Calculated properties

compound	case	functional	remark	electron barrier (interface that the polarization points away from) [eV]	electron barrier (interface that the polarization points toward) [eV]	hole barrier (interface that the polarization points away from) [eV]	hole barrier (interface that the polarization points toward) [eV]
tetragonal-phase (P4mm) PbTiO3(001) with SrO-terminated SrRuO3(001) top and bottom contacts shorted together	17 cation planes thick, ending in TiO2, cubic perovskite SrRuO3 strained to fit the film, abrupt single-domain model, with Zr in place of all the outermost cations at its top interface, polarized away from the top interface	TASK on r2SCAN+rVV10 geometries	the same calculation in HSE06 missed its lab check; sensitive to spin; carriers spilled into the film in r2SCAN+rVV10, so barriers and fields reflect a pinned band edge, not the interface	1.19	-0.37	1.30	2.86
wurtzite Al0.67Sc0.33N(0001) thin-film capacitor with its top and bottom Pt(111) electrodes shorted together	t_FE = 16 cation layers, ordered alloy (minority-cation zigzag chains), Pt (fcc) strained to the FE, abrupt interfaces, single domain	PBEsol with a finer k-mesh on r2SCAN+rVV10 geometries	the same calculation in HSE06 missed its lab check	1.53	1.84	1.29	0.99
ferroelectric orthorhombic (Pca2_1) Hf0.5Zr0.5O2(001) sandwiched between short-circuited Mo(001) electrodes	single-domain cation-ordered film of 8 cation layers, sharp interfaces, bcc Mo electrodes strained to the film lattice, P relative to cubic fluorite	PBEsol on r2SCAN+rVV10 geometries	the same calculation in HSE06 missed its lab check; the electrode is strained by up to 5.6%	1.26	1.51	2.78	2.53
shorted BaTiO3-based FeCAP (P4mm phase, (001) orientation) with Au(001) electrodes	17 cation planes thick, ending in TiO2, fcc Au strained to fit the film, abrupt single-domain model	PBEsol on r2SCAN+rVV10 geometries	the same calculation in HSE06 missed its lab check; sensitive to the k-mesh; carriers spilled into the film in r2SCAN+rVV10, so barriers and fields reflect a pinned band edge, not the interface	-0.12	-0.27	1.91	2.07
capacitor at V = 0 (film: wurtzite GaN (0001), both electrodes: TaN (111) with Ta termination)	single-domain model, film thickness of 8 cation planes, TaN (rock salt) epitaxially strained to the film	RPBE on r2SCAN+rVV10 geometries	the same calculation in HSE06 missed its lab check; an interface reacted; a band edge is near the Fermi level in r2SCAN+rVV10, so carriers may spill into the film; in GaN, electron barriers came out too high and hole barriers too low	0.39	-0.05	1.65	2.08
(111)-oriented polar orthorhombic Hf0.5Zr0.5O2 (space group Pca2_1) between short-circuited (0001)-oriented ruthenium electrodes	6 cation planes thick, ordered alloy, hcp Ru strained to fit the film, abrupt single-domain model, polarization counted from cubic fluorite, with Si in place of all the outermost cations at its top interface, polarized away from the top interface	TASK on r2SCAN+rVV10 geometries	the same calculation in HSE06 missed its lab check; the film became distorted at an interface	2.10	2.37	3.13	2.87
(001)-oriented polar orthorhombic ZrO2 (space group Pca2_1) between short-circuited (110)-oriented tantalum electrodes	8 cation layers in the film, Ta (bcc, Im-3m) strained to the film's in-plane lattice, sharp-interface monodomain model, P defined with respect to cubic fluorite	r2SCAN+rVV10	the same calculation in HSE06 missed its lab check	1.05	1.26	3.39	3.18
(001)-oriented polar orthorhombic Hf0.5Zr0.5O2 (space group Pca2_1) between short-circuited (110)-oriented tungsten electrodes	8 cation planes thick, ordered alloy, bcc W strained to fit the film, abrupt single-domain model, polarization counted from cubic fluorite, with 1/2 O removed and 1/2 F added for each outermost cation at its top interface, polarized away from the top interface	PBEsol with a finer k-mesh on r2SCAN+rVV10 geometries	the same calculation in HSE06 missed its lab check	1.17	1.62	2.88	2.43
wurtzite AlN(0001) capacitor with Re(0001) electrodes under short-circuit boundary conditions	8 cation planes thick, hcp Re strained to fit the film, abrupt single-domain model	LDA on r2SCAN+rVV10 geometries	the same calculation in HSE06 missed its lab check	2.21	2.46	2.12	1.87
a shorted capacitor of polar (Pca21) ZrO2 (001) between VO2-ended SrVO3(001) electrodes	8 cation planes thick, cubic perovskite SrVO3 strained to fit the film, abrupt single-domain model, polarization counted from cubic fluorite	r2SCAN+rVV10	the same calculation in HSE06 missed its lab check; the electrode is strained by up to 6.3%; an electrode reconstructed; sensitive to spin	1.34	2.42	3.08	2.01
shorted BaTiO3-based FeCAP (P4mm phase, (001) orientation) with Pt(001) electrodes	9 cation planes thick, ending in TiO2, fcc Pt strained to fit the film, abrupt single-domain model, polarity named as it started	RPBE on r2SCAN+rVV10 geometries	the same calculation in HSE06 missed its lab check; the film is so thin that its interfaces distort its middle; the film lost most of its polarization as it relaxed; carriers spilled into the film in r2SCAN+rVV10, so barriers and fields reflect a pinned band edge, not the interface	-0.04	-0.09	1.90	1.95
wurtzite ZnO(0001) capacitor with Ru(0001) electrodes under short-circuit boundary conditions	8 cation planes thick, hcp Ru strained to fit the film, abrupt single-domain model	HSE06 band edges on the r2SCAN+rVV10 line-up	this method missed its lab check; carriers spilled into the film in r2SCAN+rVV10, so barriers and fields reflect a pinned band edge, not the interface	-0.30	0.77	2.85	1.78
wurtzite GaN(0001) thin-film capacitor with its top and bottom Ni(111) electrodes shorted together	thickness = 8 cation planes, misfit strain applied to the fcc Ni electrodes, abrupt interfaces and a single domain assumed	PBEsol on r2SCAN+rVV10 geometries	the same calculation in HSE06 missed its lab check; in GaN, electron barriers came out too high and hole barriers too low	0.62	1.09	1.27	0.79
Pca21 ZrO2(001) capacitor with NiO2-terminated LaNiO3(001) electrodes under short-circuit boundary conditions	8 cation planes thick, cubic perovskite LaNiO3 strained to fit the film, abrupt single-domain model, polarization counted from cubic fluorite	PBEsol with a finer k-mesh on r2SCAN+rVV10 geometries	the same calculation in HSE06 missed its lab check; the electrode is strained by up to 5.7%; an electrode reconstructed; carriers spilled into the film in r2SCAN+rVV10, so barriers and fields reflect a pinned band edge, not the interface	3.82	3.59	0.04	0.27
shorted PbTiO3-based FeCAP (P4mm phase, (001) orientation) with Pt(001) electrodes	17 cation planes thick, ending in PbO, fcc Pt strained to fit the film, abrupt single-domain model, with Sr in place of all the outermost cations at its top interface, polarized away from the top interface	PBEsol on r2SCAN+rVV10 geometries	the same calculation in HSE06 missed its lab check	1.33	0.72	0.35	0.96
short-circuited WN(0001)/Pca2_1-HfO2(111)/WN(0001) heterostructure with each electrode terminated by its W plane	single-domain slab with 6 cation planes, WN in the NiAs structure strained to fit it, atomically abrupt interfaces, polarization measured from the cubic fluorite structure	PBEsol with a finer k-mesh on r2SCAN+rVV10 geometries	the same calculation in HSE06 missed its lab check; the electrode is strained by up to 5.0%	1.39	2.04	2.97	2.32
wurtzite Al0.67Sc0.33N(0001) thin-film capacitor with its top and bottom Al(111) electrodes shorted together	8 cation planes thick, ordered alloy with zigzag chains of the rarer cation, fcc Al strained to fit the film, abrupt single-domain model, with 1 N added for each outermost cation at its top interface, polarized toward the top interface	PBEsol with a finer k-mesh on r2SCAN+rVV10 geometries	the same calculation in HSE06 missed its lab check; an electrode reconstructed; a band edge is near the Fermi level in r2SCAN+rVV10, so carriers may spill into the film	0.54	-0.11	2.14	2.78
(001)-oriented polar orthorhombic HfO2 (space group Pca2_1) between short-circuited (111)-oriented aluminum electrodes	8 cation layers thick, fcc Al strained to match the film, abrupt interfaces, single domain, polarization referenced to cubic fluorite	r2SCAN+rVV10	the same calculation in HSE06 missed its lab check; the electrode is strained by up to 7.3%	1.78	1.83	3.17	3.12
a shorted capacitor of tetragonal (P4mm) KNbO3 (001) between Pd(001) electrodes	17 cation planes thick, ending in KO, fcc Pd strained to fit the film, abrupt single-domain model	PBEsol with a finer k-mesh on r2SCAN+rVV10 geometries	the same calculation in HSE06 missed its lab check	1.25	0.54	0.29	1.00
tetragonal-phase (P4mm) PbZr0.5Ti0.5O3(001) with SrO-terminated SrRuO3(001) top and bottom contacts shorted together	17 cation planes thick, ending in (Zr,Ti)O2, ordered alloy, cubic perovskite SrRuO3 strained to fit the film, abrupt single-domain model	HSE06 band edges on the r2SCAN+rVV10 line-up	this method missed its lab check; sensitive to spin; a band edge is near the Fermi level in r2SCAN+rVV10, so carriers may spill into the film	2.50	0.44	1.07	3.13
short-circuited TiN(111)/Pca2_1-Hf0.5Zr0.5O2(001)/TiN(111) heterostructure with each electrode terminated by its Ti plane	8 cation planes thick, ordered alloy, rock-salt TiN strained to fit the film, abrupt single-domain model, polarization counted from cubic fluorite, with 1/6 O removed for each outermost cation at its top interface, polarized toward the top interface	spin-polarized r2SCAN+rVV10 on geometries relaxed without spin	the same calculation in HSE06 missed its lab check; a band edge is near the Fermi level in r2SCAN+rVV10, so carriers may spill into the film	0.78	0.29	3.81	4.29
a shorted capacitor of polar (Pca21) Hf0.5Zr0.5O2 (001) between RhAl(110) electrodes	8 cation planes thick, ordered alloy, CsCl-type RhAl strained to fit the film, abrupt single-domain model, polarization counted from cubic fluorite	r2SCAN+rVV10	the same calculation in HSE06 missed its lab check	1.62	2.04	3.00	2.58
wurtzite AlN(0001) thin-film capacitor with its top and bottom Nb(110) electrodes shorted together	film: 8 cation layers, single domain, electrodes: BCC Nb strained to film, interfaces: abrupt	HSE06 band edges on the r2SCAN+rVV10 line-up	this method missed its lab check	2.28	2.84	3.41	2.85
capacitor at V = 0 (film: wurtzite Al0.67Sc0.33N (0001), both electrodes: TiC (111) with Ti termination)	8 cation layers thick, ordered alloy with minority cations in zigzag chains, rock-salt TiC strained to match the film, abrupt interfaces, single domain	TASK on r2SCAN+rVV10 geometries	the same calculation in HSE06 missed its lab check; the electrode is strained by up to 7.1%; a band edge is near the Fermi level in r2SCAN+rVV10, so carriers may spill into the film	0.92	0.37	2.93	3.48